First-principles data

According to PET-OMAD-S (machine-learned potential), NaCaBN2 (space group #119) (remark: without LO-TO splitting) has an ω_max(Γ) of 1648 cm-1.